Within rVV10, SbP3S2Se4 [Cm] (remark: doubtful: the cell and its end members may not have kept one structure) is found to have an energy of mixing from P2SSe2 and Sb2SSe2 in the C2/m structure of 11.94 meV/atom.